Calculated properties

GGA-PBE predicts that ordered Sn$_{0.375}$Si$_{0.625}$ in Pmm2 has a mean atomic volume of 25.8 Å3/atom. PBE+D3(BJ) gives SnMoS2Se2 in P3m1 (+1.6% biaxial strain in the (0001) plane) a mean atomic volume of 21.1 Å3/atom.